Simulation summary

Compound; Space group; Functional; Result
CuTiGe; I4/mmm; r2SCAN+rVV10; cell volume per atom 14.3 A^3/atom
Ag3Sb; Fm-3m; DFT-r2SCAN; magnetic moment per atom 0.00 μB/atom